Computed values

r2SCAN meta-GGA gives Zn2PoO3Cl2 in Pnma a clamped-ion dielectric permittivity ε(∞) of 3.99.